Crystal & Symmetry & Case & Functional & Workfunction [eV] \\
\hline
C1 Nb1 Ti2 & C2/m, No. 12 & (010) slab, 10.6 Å thick film & HISS & 3.19 \\
Ca1 Zn5 Zr4 & P4/mmm, No. 123 & (110) slab, 9.5 Å thick film & vdW-DF-C09 & 3.36 \\